Simulation summary

Within r²SCAN, Mn4Co4SbAs3 (space group P-43m) is found to have a density ρ of 7.50 g/cm3, an energy above the convex hull of competing phases of 89 meV/atom, a cohesive energy per atom of 3.79 eV per atom and a DOS(E<sub>F</sub>) of 0.54 per eV per atom.